Simulation summary

Within DFT (r2SCAN), Ca3ZrRh4 in P4/mmm is found to have a color coordinate L* of 77, a CIE a* of 1, a CIELAB b* of 13 and a CIELAB chroma of 13. Within DFT (r2SCAN), Nb₂W₃B₂ in C2/m is found to have a color coordinate L* of 79, a CIE a* of 1, a CIELAB b* of 3 and a CIELAB chroma of 3. Mg₄Rh₂SnSi in P-6m2 was studied in DFT (r2SCAN), where its color coordinate L* equals 78, its CIE a* equals 0.00, its CIELAB b* equals 9 and its CIELAB chroma equals 9. La₂Mg₂Al₁₅ in R-3m was studied in DFT (r2SCAN), where its color coordinate L* equals 91, its CIE a* equals -1, its CIELAB b* equals 3 and its CIELAB chroma equals 3.